When Al$_{3}$GaP$_{2}$As$_{2}$ (Amm2) (+1.6% strain along [100], no Poisson relaxation) is calculated with r²SCAN+D3(BJ) (remark: without LO-TO splitting), the ω$_{max}$(Γ) is 424 cm-1.